Y₅CuGa₄ (P4/mmm, tetragonal), (101) slab, film thickness 6.8 Å
functional: HSE06
calculated band-gap energy: 0.0 eV

InPd₄Sb₃ (Imm2, orthorhombic), (010) slab, film thickness 11.2 Å
functional: r2SCAN+rVV10
calculated band-gap energy: 0.0 eV

BeZnGe₂As₄ (I4̄, tetragonal), (100) slab, film thickness 8.3 Å
functional: HSE06
calculated band-gap energy: 0.9 eV

FeIr2Pd (R3m), (11-20) surface, 5.4 Å film
functional: HISS
calculated band-gap energy: 0.0 eV

NaAgGaAlO4 (I-4)
functional: CAM-B3LYP
calculated band-gap energy: 6.0 eV

HfZrBi (I4mm), (110) surface, 10.6 Å film
functional: HSEsol+SOC
calculated band-gap energy: 0.0 eV

Zr₂TaMoC₄ (R3m, rhombohedral), (112̄0) slab, film thickness 4.8 Å
functional: HISS
calculated band-gap energy: 0.0 eV

Ba₂CaUO₆ (P2₁/c, monoclinic), (010) slab, film thickness 6.1 Å
functional: HSE06
calculated band-gap energy: 3.4 eV

MoReS₄ (Pm, monoclinic), atomically thin sheet, 2-layer
functional: r2SCAN+D3(BJ)-ATM
calculated band-gap energy: 0.4 eV

CaNi2Ga2, (100) film, about 8 Å thick, with Eu for the outermost Ca
functional: HISS
calculated band-gap energy: 0.0 eV

NiCu₂Zn₃ (P3̄m1, trigonal), (101̄0) slab, film thickness 3.5 Å
functional: r2SCAN
calculated band-gap energy: 0.0 eV

Fr₄TlBr₅ (I4, tetragonal)
functional: LAK
calculated band-gap energy: 4.1 eV